First-principles data

crystal; space group; system; theory; work function [eV]
BeHfSi; P6_3/mmc; (10-11)-oriented surface; r2SCAN; 3.82